Calculated properties

rev-vdW-DF2//r²SCAN+rVV10 gives the reaction NH2* + H* → NH* + H2(g) (elimination from an adsorbed fragment; the group's H leaves with the other site's H, and its N atom bonds to that site) at two bonded surface atoms (In-NH2 and N-H) on otherwise clean (10-10)-oriented InN surface (1.61 nm² cell) (remark: not checked against measurements; the surface rearranged as it relaxed) an energy change of reaction, final state = separated products of 3.37 eV, an energy of reaction to the adsorbed products (desorption not included) of 3.30 eV and a desorption energy E_des (gaseous product) of 0.07 eV. rev-vdW-DF2 gives the reaction Cu(cyclo[CCHCHCHCH])(P(CH3)3)* → Cu(P(CH3)3)* + cyclo[CCHCHCHCH]* on Al-terminated θ-CuAl2(001) (remark: this method puts whole depositions too far uphill) a reaction energy E_rxn, non-interacting separate adsorbates of -0.72 eV. optB88-vdW//rev-vdW-DF2 gives the reaction dmap* → CH3N(CH3)CH2C(CH3)O* + H* on Al/Ni-terminated NiAl(110) precovered with 2.4 dmap per nm² (1.64 nm² cell, dmap: 1-dimethylamino-2-propoxide) (remark: not checked against measurements; the layer rearranges into a higher form than its reference, and a lower one may exist; the layer rearranges into a lower form than its reference; the layer has a lower arrangement that the search missed) a reaction energy E_rxn, non-interacting separate adsorbates of 0.58 eV. rev-vdW-DF2 gives CH2C(O)CCHC(a) → CHC(O)CCHC(a) + H(a) on the Ir(100) facet (remark: not checked against measurements) a reaction energy E_rxn, non-interacting separate adsorbates of -0.39 eV.